Relaxed structures from a DFT study of AlH3(N(CH3)3) adsorbed on Ru(0001) precovered with 3.1 Me-amd per nm²

They can include metastable forms and reference structures, such as a clean host or a free molecule. Learned potentials proposed many of the starting structures, and made any amorphous part.

A slab (AlC23H57N11Ru100), relaxed in rev-vdW-DF2 with the first 50 atoms held:
192
Lattice="13.5531 0 0 -6.7765 11.7373 0 0 0 27.5" pbc="T T F"
Ru 0 1.565 6
Ru 2.711 1.565 6
Ru 5.421 1.565 6
Ru 8.132 1.565 6
Ru 10.842 1.565 6
Ru -1.355 3.912 6
Ru 1.355 3.912 6
Ru 4.066 3.912 6
Ru 6.777 3.912 6
Ru 9.487 3.912 6
Ru -2.711 6.26 6
Ru 0 6.26 6
Ru 2.711 6.26 6
Ru 5.421 6.26 6
Ru 8.132 6.26 6
Ru -4.066 8.607 6
Ru -1.355 8.607 6
Ru 1.355 8.607 6
Ru 4.066 8.607 6
Ru 6.776 8.607 6
Ru -5.421 10.955 6
Ru -2.711 10.955 6
Ru 0 10.955 6
Ru 2.711 10.955 6
Ru 5.421 10.955 6
Ru 1.355 0.782 8.138
Ru 4.066 0.782 8.138
Ru 6.777 0.782 8.138
Ru 9.487 0.782 8.138
Ru 12.198 0.782 8.138
Ru 0 3.13 8.138
Ru 2.711 3.13 8.138
Ru 5.421 3.13 8.138
Ru 8.132 3.13 8.138
Ru 10.843 3.13 8.138
Ru -1.355 5.477 8.138
Ru 1.355 5.477 8.138
Ru 4.066 5.477 8.138
Ru 6.777 5.477 8.138
Ru 9.487 5.477 8.138
Ru -2.711 7.825 8.138
Ru 0 7.825 8.138
Ru 2.711 7.825 8.138
Ru 5.421 7.825 8.138
Ru 8.132 7.825 8.138
Ru -4.066 10.172 8.138
Ru -1.355 10.172 8.138
Ru 1.355 10.172 8.138
Ru 4.066 10.172 8.138
Ru 6.777 10.172 8.138
Ru -0.014 1.572 10.291
Ru 2.712 1.563 10.267
Ru 5.419 1.564 10.267
Ru 8.145 1.559 10.277
Ru 10.848 1.562 10.31
Ru -1.36 3.905 10.289
Ru 1.352 3.91 10.267
Ru 4.065 3.915 10.258
Ru 6.765 3.918 10.265
Ru 9.484 3.912 10.256
Ru -2.709 6.252 10.253
Ru -0.01 6.251 10.261
Ru 2.711 6.268 10.268
Ru 5.413 6.265 10.293
Ru 8.123 6.268 10.261
Ru -4.066 8.624 10.282
Ru -1.359 8.61 10.266
Ru 1.362 8.618 10.275
Ru 4.075 8.607 10.302
Ru 6.766 8.603 10.282
Ru -5.409 10.956 10.272
Ru -2.705 10.951 10.29
Ru 0.011 10.955 10.255
Ru 2.72 10.959 10.285
Ru 5.41 10.963 10.283
Ru 1.362 0.793 12.295
Ru 6.785 0.806 12.298
Ru 2.715 3.117 12.291
Ru 5.419 3.117 12.293
Ru 8.087 3.128 12.29
Ru -1.359 5.472 12.312
Ru 1.338 5.453 12.29
Ru 9.467 5.476 12.287
Ru 8.135 7.838 12.305
Ru 1.373 10.191 12.313
Ru 4.069 10.187 12.331
Ru 6.763 10.175 12.303
Ru 4.079 0.8 12.412
Ru 9.465 0.809 12.433
Ru 12.241 0.788 12.426
Ru 0.019 3.143 12.392
Ru 10.786 3.162 12.385
Ru 4.005 5.471 12.379
Ru 6.792 5.465 12.362
Ru -2.802 7.76 12.385
Ru 0.049 7.779 12.378
Ru 2.717 7.822 12.395
Ru 5.481 7.818 12.438
Ru -4.086 10.232 12.398
Ru -1.315 10.236 12.393
H -3.02 7.621 14.072
H 0.08 7.568 14.088
H -1.236 10.344 14.135
Al -1.426 8.565 14.206
N 3.663 5.506 14.447
N 6.886 5.501 14.44
N 4.038 0.678 14.519
N 12.517 0.959 14.521
N 9.246 1.269 14.513
N 0.132 2.971 14.48
N 10.521 3.211 14.476
H 7.545 3.52 14.525
H -1.715 4.824 14.531
N 2.735 7.618 14.491
N 5.888 7.59 14.531
H 7.184 10.325 14.458
N -4.308 10.72 14.464
H 0.997 4.872 14.605
H 2.586 9.675 14.649
H 5.726 1.889 14.677
H 5.062 4.009 14.748
H 1.116 11.421 14.672
H 3.399 3.449 14.846
H 4.776 9.301 14.813
H 4.355 11.174 14.766
H 8.212 8.95 14.925
C -5.445 10.045 15.029
C 9.792 2.319 15.149
C 4.067 4.291 15.116
C 3.105 6.505 15.132
C 6.509 6.573 15.134
C -0.377 1.934 15.152
C -2.494 4.362 15.169
C 7.471 4.407 15.183
C 2.288 8.781 15.223
C -3.629 11.652 15.152
C 8.454 0.363 15.333
C 5.04 1.339 15.339
C 0.754 4.022 15.266
H 10.297 5.15 15.348
H 1.186 8.82 15.271
C 11.825 0.018 15.385
C 5.36 8.607 15.417
H 8.482 4.641 15.549
H 1.689 3.688 15.742
H 5.652 0.606 15.896
H 6.147 9.174 15.935
H 5.739 11.065 15.891
H 7.717 0.892 15.96
H 2.311 11.486 16.006
H 4.617 2.047 16.074
H -2.017 4.107 16.133
H 6.853 4.109 16.055
H 0.09 4.404 16.064
H -5.657 10.298 16.082
H 11.237 0.52 16.169
H 4.119 4.369 16.217
H -1.325 6.275 16.176
H -3.431 7.421 16.204
H 4.71 8.188 16.201
H 2.708 8.882 16.239
N -1.537 8.372 16.282
H 0.201 7.161 16.388
H -3.482 9.195 16.352
C 2.938 0.165 16.636
C 9.53 2.476 16.637
C 2.894 6.359 16.631
C 6.827 6.618 16.618
H -1.393 10.451 16.63
C -0.226 1.866 16.661
C -0.852 7.12 16.686
C -2.965 8.29 16.686
H 0.154 9.576 16.737
H 2.605 1.204 16.788
H 8.452 2.571 16.834
H 7.844 6.24 16.798
H 2.35 5.432 16.857
H -0.118 0.828 17
H 0.646 2.427 17.01
H 2.32 7.19 17.049
H 6.763 7.629 17.031
C -0.915 9.528 16.974
H 10.019 3.357 17.061
H -4.576 11.243 17.103
H 3.878 0.058 17.196
H 9.869 1.592 17.201
H -1.112 2.281 17.173
H 6.146 5.972 17.199
H 3.851 6.313 17.176
H -0.93 6.986 17.779
H -3.035 8.196 17.784
H -1.045 9.423 18.066

A slab (AlC23H57N11Ru100), relaxed in rev-vdW-DF2 with the first 50 atoms held:
192
Lattice="13.5531 0 0 -6.7765 11.7373 0 0 0 27.5" pbc="T T F"
Ru 0 1.565 6
Ru 2.711 1.565 6
Ru 5.421 1.565 6
Ru 8.132 1.565 6
Ru 10.842 1.565 6
Ru -1.355 3.912 6
Ru 1.355 3.912 6
Ru 4.066 3.912 6
Ru 6.777 3.912 6
Ru 9.487 3.912 6
Ru -2.711 6.26 6
Ru 0 6.26 6
Ru 2.711 6.26 6
Ru 5.421 6.26 6
Ru 8.132 6.26 6
Ru -4.066 8.607 6
Ru -1.355 8.607 6
Ru 1.355 8.607 6
Ru 4.066 8.607 6
Ru 6.776 8.607 6
Ru -5.421 10.955 6
Ru -2.711 10.955 6
Ru 0 10.955 6
Ru 2.711 10.955 6
Ru 5.421 10.955 6
Ru 1.355 0.782 8.138
Ru 4.066 0.782 8.138
Ru 6.777 0.782 8.138
Ru 9.487 0.782 8.138
Ru 12.198 0.782 8.138
Ru 0 3.13 8.138
Ru 2.711 3.13 8.138
Ru 5.421 3.13 8.138
Ru 8.132 3.13 8.138
Ru 10.843 3.13 8.138
Ru -1.355 5.477 8.138
Ru 1.355 5.477 8.138
Ru 4.066 5.477 8.138
Ru 6.777 5.477 8.138
Ru 9.487 5.477 8.138
Ru -2.711 7.825 8.138
Ru 0 7.825 8.138
Ru 2.711 7.825 8.138
Ru 5.421 7.825 8.138
Ru 8.132 7.825 8.138
Ru -4.066 10.172 8.138
Ru -1.355 10.172 8.138
Ru 1.355 10.172 8.138
Ru 4.066 10.172 8.138
Ru 6.777 10.172 8.138
Ru -0.008 1.568 10.309
Ru 2.706 1.567 10.266
Ru 5.431 1.571 10.257
Ru 8.147 1.559 10.275
Ru 10.85 1.562 10.313
Ru -1.356 3.902 10.294
Ru 1.35 3.907 10.273
Ru 4.061 3.915 10.257
Ru 6.766 3.922 10.263
Ru 9.483 3.913 10.255
Ru -2.708 6.251 10.253
Ru -0.01 6.252 10.262
Ru 2.71 6.269 10.27
Ru 5.411 6.265 10.291
Ru 8.125 6.27 10.258
Ru -4.063 8.623 10.282
Ru -1.357 8.611 10.266
Ru 1.36 8.618 10.278
Ru 4.071 8.607 10.301
Ru 6.765 8.598 10.279
Ru -2.708 10.949 10.272
Ru -5.405 10.96 10.268
Ru 0.008 10.954 10.257
Ru 2.72 10.959 10.286
Ru 5.406 10.968 10.278
Ru 6.787 0.804 12.292
Ru 2.711 3.129 12.294
Ru 5.419 3.131 12.286
Ru 8.083 3.129 12.288
Ru -1.352 5.468 12.315
Ru 1.334 5.455 12.294
Ru 9.464 5.479 12.286
Ru 8.139 7.852 12.308
Ru 1.37 10.192 12.315
Ru 4.057 10.189 12.329
Ru 6.761 10.158 12.288
Ru 1.398 0.742 12.351
Ru 4.105 0.832 12.377
Ru 9.46 0.815 12.434
Ru 12.222 0.787 12.434
Ru 0.019 3.131 12.406
Ru 10.782 3.166 12.385
Ru 4.007 5.469 12.38
Ru 6.792 5.474 12.362
Ru -2.797 7.756 12.38
Ru 0.05 7.781 12.384
Ru 2.718 7.824 12.4
Ru 5.48 7.821 12.423
Ru -4.1 10.22 12.37
Ru -1.33 10.245 12.4
H -2.991 7.556 14.055
H 0.076 7.572 14.099
H -1.288 10.358 14.143
Al -1.43 8.566 14.198
N -4.685 11.334 14.234
H 6.92 10.5 14.303
N 6.893 5.55 14.438
N 4.031 0.82 14.476
N 12.404 0.971 14.54
N 9.178 1.328 14.506
N 0.102 2.935 14.502
N 10.49 3.244 14.474
H -1.704 4.82 14.533
N 3.715 5.521 14.455
N 2.744 7.619 14.498
N 5.917 7.649 14.508
H 5.845 1.821 14.644
H 7.493 3.557 14.551
H 5.049 3.95 14.643
H 1.156 4.738 14.609
H 2.412 9.656 14.648
H 1.03 11.495 14.667
H 4.777 9.344 14.792
H 4.194 11.222 14.752
C -5.719 10.594 14.935
C 3.024 0.198 15.043
C 9.732 2.373 15.144
H 3.403 3.524 15.101
C 3.131 6.509 15.134
C 6.546 6.64 15.117
C -0.486 1.94 15.174
C 4.155 4.333 15.154
C -2.517 4.396 15.156
C 7.46 4.457 15.193
H -5.397 9.567 15.188
C 8.392 0.417 15.327
C 5.114 1.324 15.302
C 0.771 3.958 15.287
H 10.291 5.209 15.288
C 2.264 8.751 15.261
C 11.65 0.065 15.389
H 1.177 8.688 15.447
C 5.39 8.667 15.391
H 8.485 4.67 15.529
H 5.643 0.497 15.803
H -6.078 11.111 15.838
H 1.63 3.555 15.851
H 6.177 9.255 15.888
H 5.515 11.104 15.947
H 7.682 0.942 15.987
H 0.097 4.452 16.013
H 2.256 11.518 15.971
H 11.043 0.594 16.136
H 4.785 2.047 16.067
H -2.078 4.158 16.143
H 6.853 4.201 16.085
H -3.478 7.339 16.14
H 4.421 4.508 16.214
H -1.333 6.29 16.167
H 4.763 8.243 16.194
H 2.787 8.907 16.221
H -3.617 9.109 16.152
N -1.633 8.378 16.267
C 2.842 0.21 16.546
H 0.132 7.23 16.522
C 9.451 2.546 16.628
C 2.903 6.352 16.628
C 6.894 6.728 16.593
C -3.08 8.258 16.586
C -0.43 1.917 16.693
C -0.941 7.147 16.723
H -0.019 9.679 16.733
H -1.624 10.452 16.658
H 2.06 0.935 16.823
H 8.371 2.641 16.811
H 7.854 6.232 16.792
H 2.474 5.367 16.853
H 6.971 7.767 16.932
H -4.251 10.975 16.948
H 9.933 3.434 17.047
H 2.221 7.113 17.019
C -1.082 9.557 16.978
H 3.759 0.509 17.062
H -0.376 0.891 17.079
H -1.336 2.37 17.13
H 0.428 2.473 17.084
H 9.784 1.671 17.208
H 6.14 6.228 17.225
H 3.843 6.434 17.199
H -3.22 8.241 17.682
H -1.11 7 17.805
H -1.196 9.424 18.069

A slab (AlC23H57N11Ru100), relaxed in rev-vdW-DF2 with the first 50 atoms held:
192
Lattice="13.5531 0 0 -6.7765 11.7373 0 0 0 27.5" pbc="T T F"
Ru 0 1.565 6
Ru 2.711 1.565 6
Ru 5.421 1.565 6
Ru 8.132 1.565 6
Ru 10.842 1.565 6
Ru -1.355 3.912 6
Ru 1.355 3.912 6
Ru 4.066 3.912 6
Ru 6.777 3.912 6
Ru 9.487 3.912 6
Ru -2.711 6.26 6
Ru 0 6.26 6
Ru 2.711 6.26 6
Ru 5.421 6.26 6
Ru 8.132 6.26 6
Ru -4.066 8.607 6
Ru -1.355 8.607 6
Ru 1.355 8.607 6
Ru 4.066 8.607 6
Ru 6.776 8.607 6
Ru -5.421 10.955 6
Ru -2.711 10.955 6
Ru 0 10.955 6
Ru 2.711 10.955 6
Ru 5.421 10.955 6
Ru 1.355 0.782 8.138
Ru 4.066 0.782 8.138
Ru 6.777 0.782 8.138
Ru 9.487 0.782 8.138
Ru 12.198 0.782 8.138
Ru 0 3.13 8.138
Ru 2.711 3.13 8.138
Ru 5.421 3.13 8.138
Ru 8.132 3.13 8.138
Ru 10.843 3.13 8.138
Ru -1.355 5.477 8.138
Ru 1.355 5.477 8.138
Ru 4.066 5.477 8.138
Ru 6.777 5.477 8.138
Ru 9.487 5.477 8.138
Ru -2.711 7.825 8.138
Ru 0 7.825 8.138
Ru 2.711 7.825 8.138
Ru 5.421 7.825 8.138
Ru 8.132 7.825 8.138
Ru -4.066 10.172 8.138
Ru -1.355 10.172 8.138
Ru 1.355 10.172 8.138
Ru 4.066 10.172 8.138
Ru 6.777 10.172 8.138
Ru -0.008 1.557 10.274
Ru 2.714 1.565 10.273
Ru 5.413 1.566 10.276
Ru 8.133 1.568 10.275
Ru 10.84 1.569 10.298
Ru -1.362 3.908 10.272
Ru 1.361 3.912 10.26
Ru 4.069 3.922 10.27
Ru 6.769 3.92 10.273
Ru 9.482 3.9 10.257
Ru -0.017 6.246 10.278
Ru -2.699 6.263 10.262
Ru 2.716 6.265 10.279
Ru 5.411 6.258 10.308
Ru 8.112 6.266 10.269
Ru -4.068 8.62 10.278
Ru -1.364 8.612 10.263
Ru 1.357 8.616 10.265
Ru 4.075 8.601 10.292
Ru 6.764 8.601 10.277
Ru -5.413 10.957 10.266
Ru -2.708 10.959 10.287
Ru 0.012 10.961 10.252
Ru 2.714 10.961 10.276
Ru 5.419 10.963 10.275
Ru 1.341 0.785 12.3
Ru 6.787 0.815 12.308
Ru 2.723 3.123 12.295
Ru 5.425 3.118 12.312
Ru 8.112 3.124 12.305
Ru 1.346 5.463 12.304
Ru 9.445 5.476 12.271
Ru 8.129 7.839 12.298
Ru 1.361 10.202 12.302
Ru 4.085 10.166 12.305
Ru 6.77 10.181 12.294
Ru 4.056 0.797 12.433
Ru 9.482 0.782 12.409
Ru 12.177 0.761 12.411
Ru 0.038 3.142 12.359
Ru 10.866 3.174 12.36
Ru -1.388 5.419 12.369
Ru 3.994 5.497 12.414
Ru 6.775 5.465 12.403
Ru -2.8 7.773 12.38
Ru 0.044 7.786 12.358
Ru 2.705 7.847 12.374
Ru 5.472 7.83 12.442
Ru -4.073 10.216 12.384
Ru -1.314 10.246 12.376
H -2.949 7.622 14.094
H 0.108 7.609 14.058
H -1.189 10.389 14.102
Al -1.409 8.606 14.193
N -2.09 4.247 14.252
H 9.53 5.112 14.339
N 0.023 3.333 14.426
N 11.948 0.647 14.515
N 9.632 0.84 14.506
N 6.819 5.576 14.502
N 3.5 5.65 14.502
N 2.689 7.82 14.467
H 7.447 9.774 14.55
N -4.143 10.466 14.49
H 0.479 0.582 14.639
N 3.973 0.613 14.551
H 7.586 1.212 14.62
H 2.008 2.696 14.616
H 7.788 3.722 14.575
N 5.841 7.689 14.562
H 5.469 2.044 14.745
H 4.34 3.773 14.671
H 1.31 9.375 14.728
H 5.105 9.633 14.73
H -4.876 8.534 14.808
H 2.997 9.876 14.774
C -1.046 3.807 15.023
C 10.321 4.721 15.013
C -5.134 9.584 15.047
C 2.314 9.067 15.089
C 10.782 0.674 15.17
C 1.232 3.209 15.213
C 3.046 6.736 15.15
C 6.426 6.659 15.184
C -3.608 11.484 15.175
C 13.158 0.467 15.302
C 8.411 0.925 15.291
C 7.294 4.433 15.263
C 4.029 4.585 15.336
C 4.845 1.414 15.396
C 5.411 8.809 15.393
H 1.593 4.219 15.455
H 9.863 3.901 15.591
H 6.472 3.873 15.747
H -2.987 5.558 15.693
H 6.44 11.205 15.761
H 1.356 11.695 15.756
H 4.901 4.919 15.911
H 5.538 0.785 15.99
H 8.018 4.702 16.049
H 4.555 8.551 16.035
H -0.302 1.207 16.114
H 8.47 1.686 16.095
H 4.301 2.07 16.099
H 3.312 4.175 16.067
H -0.967 6.395 16.072
H 6.201 9.19 16.056
H -5.286 9.668 16.137
H 1.098 2.644 16.152
H 0.491 7.394 16.196
H 2.308 9.054 16.195
N -1.337 8.46 16.274
H -3.193 7.438 16.382
C -1.074 3.872 16.538
H 0.301 9.787 16.503
C -0.524 7.259 16.581
H -1.303 10.545 16.615
C -3.911 11.731 16.645
C 10.725 0.486 16.675
C 2.963 6.66 16.665
C 6.702 6.704 16.68
H -3.273 9.191 16.679
H 2.518 1.031 16.772
H -1.987 4.316 16.943
H -0.213 4.44 16.923
H 7.787 6.825 16.856
C -2.688 8.287 16.859
C -0.716 9.661 16.885
H 3.165 11.498 16.94
H -0.985 2.857 16.958
H 2.315 5.821 16.968
H -4.689 11.075 17.046
H 11.67 0.123 17.089
H 3.951 6.463 17.105
H 2.568 7.568 17.128
H 10.468 1.429 17.188
H 6.407 5.769 17.176
H 6.188 7.525 17.186
H -3.018 11.627 17.28
H -0.503 7.087 17.672
H -2.601 8.11 17.946
H -0.688 9.55 17.984

A slab (AlC23H57N11Ru100), relaxed in rev-vdW-DF2 with the first 50 atoms held:
192
Lattice="13.5531 0 0 -6.7765 11.7373 0 0 0 27.5" pbc="T T F"
Ru 0 1.565 6
Ru 2.711 1.565 6
Ru 5.421 1.565 6
Ru 8.132 1.565 6
Ru 10.842 1.565 6
Ru -1.355 3.912 6
Ru 1.355 3.912 6
Ru 4.066 3.912 6
Ru 6.777 3.912 6
Ru 9.487 3.912 6
Ru -2.711 6.26 6
Ru 0 6.26 6
Ru 2.711 6.26 6
Ru 5.421 6.26 6
Ru 8.132 6.26 6
Ru -4.066 8.607 6
Ru -1.355 8.607 6
Ru 1.355 8.607 6
Ru 4.066 8.607 6
Ru 6.776 8.607 6
Ru -5.421 10.955 6
Ru -2.711 10.955 6
Ru 0 10.955 6
Ru 2.711 10.955 6
Ru 5.421 10.955 6
Ru 1.355 0.782 8.138
Ru 4.066 0.782 8.138
Ru 6.777 0.782 8.138
Ru 9.487 0.782 8.138
Ru 12.198 0.782 8.138
Ru 0 3.13 8.138
Ru 2.711 3.13 8.138
Ru 5.421 3.13 8.138
Ru 8.132 3.13 8.138
Ru 10.843 3.13 8.138
Ru -1.355 5.477 8.138
Ru 1.355 5.477 8.138
Ru 4.066 5.477 8.138
Ru 6.777 5.477 8.138
Ru 9.487 5.477 8.138
Ru -2.711 7.825 8.138
Ru 0 7.825 8.138
Ru 2.711 7.825 8.138
Ru 5.421 7.825 8.138
Ru 8.132 7.825 8.138
Ru -4.066 10.172 8.138
Ru -1.355 10.172 8.138
Ru 1.355 10.172 8.138
Ru 4.066 10.172 8.138
Ru 6.777 10.172 8.138
Ru 0 1.555 10.262
Ru 2.714 1.575 10.293
Ru 5.42 1.567 10.284
Ru 8.131 1.563 10.264
Ru 10.84 1.56 10.268
Ru -1.362 3.902 10.264
Ru 1.35 3.913 10.275
Ru 4.067 3.896 10.275
Ru 6.771 3.916 10.277
Ru 9.487 3.912 10.267
Ru -2.728 6.273 10.267
Ru 0.012 6.26 10.271
Ru 2.697 6.261 10.269
Ru 5.428 6.263 10.267
Ru 8.133 6.266 10.274
Ru -4.069 8.605 10.296
Ru -1.363 8.605 10.276
Ru 1.347 8.599 10.265
Ru 4.068 8.607 10.274
Ru 6.777 8.607 10.278
Ru 5.413 10.948 10.279
Ru -5.422 10.955 10.274
Ru -2.712 10.965 10.287
Ru 0 10.956 10.266
Ru 2.716 10.951 10.282
Ru 1.351 0.783 12.308
Ru 6.805 0.776 12.303
Ru 12.21 0.794 12.3
Ru 8.155 3.148 12.307
Ru 10.81 3.138 12.306
Ru -1.386 5.44 12.288
Ru 9.474 5.448 12.318
Ru 4.104 5.511 12.296
Ru 6.784 5.479 12.316
Ru 2.69 7.799 12.309
Ru 5.396 7.792 12.315
Ru 1.347 10.141 12.299
Ru -4.059 10.197 12.317
Ru 4.066 0.819 12.417
Ru 9.489 0.766 12.408
Ru -0.028 3.107 12.387
Ru 5.441 3.124 12.405
Ru 2.641 3.168 12.369
Ru 1.385 5.453 12.378
Ru -2.661 7.833 12.384
Ru -0.018 7.808 12.367
Ru 8.118 7.834 12.413
Ru -1.328 10.171 12.387
Ru 4.027 10.156 12.396
Ru 6.795 10.17 12.389
N -1.402 7.7 14.221
N 2.013 4.412 14.256
H -1.812 5.598 14.274
H 3.974 5.248 14.361
N 9.579 0.565 14.507
N 4.014 1.116 14.508
N 5.472 2.93 14.502
N 0.007 3.269 14.473
N 8.01 8.034 14.501
N -1.04 9.98 14.464
N 6.966 10.11 14.47
N 3.703 10.156 14.478
H 12.472 0.017 14.582
H 6.346 0.241 14.606
H 7.099 4.239 14.627
H 4.72 8.326 14.629
H -4.01 11.179 14.639
H 11.792 2.182 14.66
H 9.078 2.589 14.677
H 8.776 6.091 14.687
C -1.404 6.415 14.926
C 0.991 3.932 15.043
C 3.078 5.085 15.003
C -1.039 8.774 14.996
C 7.588 9.133 15.14
C 3.167 11.185 15.148
C 4.685 2.072 15.163
C 4.072 8.971 15.246
C -0.384 11.053 15.202
C 6.475 11.27 15.194
C 3.199 0.208 15.303
C 9.104 1.685 15.306
C -1.105 2.8 15.291
C 6.303 3.845 15.281
H -0.4 6.125 15.269
C 8.562 6.965 15.322
H 0.486 0.287 15.367
H 2.767 6.081 15.366
H 0.678 10.817 15.374
H 3.183 8.366 15.517
H 8.077 1.521 15.691
H -1.715 3.637 15.68
H 5.739 4.72 15.663
H 2.357 0.733 15.796
H 3.442 4.477 15.847
H -2.105 6.407 15.78
H -4.037 7.26 15.802
H -0.763 2.18 16.143
H 6.798 3.352 16.137
H 7.861 6.641 16.113
H -2.998 11.419 16.085
H 9.771 1.909 16.159
H 4.628 9.215 16.169
H 6.011 11.01 16.163
H -0.869 11.258 16.175
H 0.453 8.039 16.347
C -0.54 8.523 16.398
C 1.004 4.176 16.535
C 7.851 9.257 16.627
C 2.974 11.07 16.649
C 4.573 2.156 16.674
H 9.712 4.528 16.802
H 1.415 5.164 16.779
H -4.676 8.935 16.859
H 2.656 10.056 16.925
H 8.993 0.033 17.017
H 3.556 1.915 17.008
H 4.829 3.153 17.048
H -0.006 4.12 16.956
H -1.2 7.847 16.958
H -0.432 9.45 16.969
H -5.818 10.285 16.982
H 1.631 3.427 17.052
H 5.25 1.433 17.164
H 7.176 8.61 17.213
H 3.916 11.273 17.191
H 10.961 2.387 17.923
H 8.545 2.473 18.075
Al 9.846 5.177 18.263
H -2.266 5.804 18.643
H 8.553 5.899 18.898
C 11.039 2.622 18.992
C 8.62 2.703 19.145
H -1.591 3.19 19.166
H 7.767 3.329 19.436
N 9.877 3.448 19.396
H 11.066 1.683 19.573
H 8.606 1.764 19.726
C 9.981 3.794 20.83
H 10.906 4.36 20.997
H 9.124 4.42 21.112
H 9.991 2.88 21.449

A slab (AlC23H57N11Ru100), relaxed in rev-vdW-DF2 with the first 50 atoms held:
192
Lattice="13.5531 0 0 -6.7765 11.7373 0 0 0 27.5" pbc="T T F"
Ru 0 1.565 6
Ru 2.711 1.565 6
Ru 5.421 1.565 6
Ru 8.132 1.565 6
Ru 10.842 1.565 6
Ru -1.355 3.912 6
Ru 1.355 3.912 6
Ru 4.066 3.912 6
Ru 6.777 3.912 6
Ru 9.487 3.912 6
Ru -2.711 6.26 6
Ru 0 6.26 6
Ru 2.711 6.26 6
Ru 5.421 6.26 6
Ru 8.132 6.26 6
Ru -4.066 8.607 6
Ru -1.355 8.607 6
Ru 1.355 8.607 6
Ru 4.066 8.607 6
Ru 6.776 8.607 6
Ru -5.421 10.955 6
Ru -2.711 10.955 6
Ru 0 10.955 6
Ru 2.711 10.955 6
Ru 5.421 10.955 6
Ru 1.355 0.782 8.138
Ru 4.066 0.782 8.138
Ru 6.777 0.782 8.138
Ru 9.487 0.782 8.138
Ru 12.198 0.782 8.138
Ru 0 3.13 8.138
Ru 2.711 3.13 8.138
Ru 5.421 3.13 8.138
Ru 8.132 3.13 8.138
Ru 10.843 3.13 8.138
Ru -1.355 5.477 8.138
Ru 1.355 5.477 8.138
Ru 4.066 5.477 8.138
Ru 6.777 5.477 8.138
Ru 9.487 5.477 8.138
Ru -2.711 7.825 8.138
Ru 0 7.825 8.138
Ru 2.711 7.825 8.138
Ru 5.421 7.825 8.138
Ru 8.132 7.825 8.138
Ru -4.066 10.172 8.138
Ru -1.355 10.172 8.138
Ru 1.355 10.172 8.138
Ru 4.066 10.172 8.138
Ru 6.777 10.172 8.138
Ru -0.013 1.553 10.275
Ru 2.711 1.562 10.269
Ru 5.413 1.565 10.292
Ru 8.127 1.562 10.271
Ru 10.841 1.568 10.305
Ru -1.362 3.91 10.277
Ru 1.365 3.914 10.254
Ru 4.067 3.906 10.254
Ru 6.771 3.922 10.276
Ru 9.491 3.904 10.262
Ru -0.026 6.247 10.28
Ru -2.702 6.26 10.273
Ru 2.698 6.278 10.268
Ru 5.417 6.253 10.272
Ru 8.114 6.26 10.275
Ru -4.067 8.616 10.28
Ru -1.36 8.609 10.266
Ru 1.355 8.604 10.262
Ru 4.071 8.602 10.274
Ru 6.78 8.602 10.262
Ru -5.418 10.952 10.269
Ru -2.714 10.953 10.29
Ru -0.001 10.966 10.259
Ru 2.723 10.972 10.278
Ru 5.412 10.961 10.288
Ru 1.333 0.772 12.294
Ru 6.782 0.809 12.311
Ru 0.047 3.137 12.347
Ru 2.724 3.125 12.289
Ru 5.456 3.148 12.35
Ru 8.143 3.121 12.29
Ru 1.343 5.469 12.294
Ru 4.001 5.471 12.349
Ru 9.435 5.477 12.291
Ru 8.12 7.808 12.306
Ru 1.341 10.205 12.278
Ru 6.777 10.167 12.298
Ru 4.041 0.786 12.416
Ru 9.469 0.801 12.407
Ru 12.169 0.754 12.428
Ru 10.877 3.173 12.373
Ru -1.383 5.412 12.389
Ru 6.737 5.431 12.39
Ru -2.792 7.774 12.393
Ru 0.077 7.776 12.377
Ru 5.462 7.828 12.386
Ru 2.751 7.876 12.352
Ru 4.067 10.108 12.352
Ru -4.09 10.212 12.397
Ru -1.325 10.241 12.382
H -2.914 7.637 14.114
H 0.258 7.69 14.076
H -1.209 10.369 14.116
Al -1.352 8.577 14.198
N 3.398 9.043 14.232
N -1.995 4.228 14.315
H 1.599 10.197 14.319
N 0.108 3.273 14.415
N 6.032 4.521 14.356
H 9.68 5.192 14.432
N 3.867 5.317 14.43
N 11.879 0.598 14.535
N 3.948 0.651 14.524
N 9.575 0.905 14.51
H 7.929 3.64 14.475
H 1.779 5.54 14.535
N 5.425 7.956 14.491
N -4.167 10.514 14.495
H 0.323 0.044 14.639
H 7.529 1.286 14.617
H 2.186 3.317 14.627
H 7.492 9.643 14.642
H 5.46 2.053 14.692
H 7.307 7.091 14.719
H -4.703 8.56 14.942
H 1.456 1.756 14.958
C 4.385 8.534 15.045
C 2.281 9.604 14.972
C 1.305 2.834 15.099
C -0.942 3.737 15.053
C 10.428 4.715 15.099
C 4.931 4.883 15.078
C -5.064 9.586 15.123
C 10.721 0.752 15.183
C 7.164 4.067 15.15
C 2.682 5.726 15.157
C -3.625 11.535 15.167
C 13.024 0.173 15.323
C 8.367 1.065 15.298
C 4.68 1.61 15.325
H 2.692 6.811 15.352
C 6.482 7.448 15.355
H 1.668 8.802 15.417
H 9.906 3.895 15.626
H 4.033 2.433 15.674
H 7.654 4.901 15.693
H -2.842 5.49 15.834
H 2.603 10.304 15.756
H 6.071 10.939 15.822
H 8.095 0.151 15.863
H 6.893 3.283 15.876
H 8.441 1.888 16.03
H 6.145 6.601 15.96
H 6.856 8.213 16.05
H -0.229 0.905 16.095
H 2.539 5.187 16.109
H -0.848 6.39 16.135
H 5.168 1.154 16.211
H 1.322 3.067 16.178
H -5.202 9.726 16.211
H 0.594 7.405 16.338
N -1.253 8.456 16.293
H -3.102 7.418 16.42
C 4.264 8.668 16.549
H 0.378 9.794 16.535
H -1.225 10.559 16.524
C 2.845 0.046 16.639
C -0.96 3.731 16.571
C 4.891 4.793 16.597
H -3.203 9.181 16.636
C 10.666 0.781 16.702
C -0.445 7.267 16.658
H 2.857 1.122 16.851
H 4.259 3.953 16.932
C -2.612 8.292 16.865
H 3.261 8.391 16.903
C -0.657 9.687 16.871
H 4.439 9.71 16.865
H -4.921 11.407 16.921
H 10.342 1.777 17.048
H -0.728 2.726 16.951
H -1.924 4.029 16.99
H -0.19 4.406 16.979
H 5.881 4.652 17.042
H 4.456 5.706 17.026
H 9.926 0.067 17.098
H 4.99 8.038 17.071
H 11.629 0.561 17.169
H -3.194 11.322 17.318
H -0.484 7.106 17.75
H -2.54 8.165 17.96
H -0.681 9.633 17.974
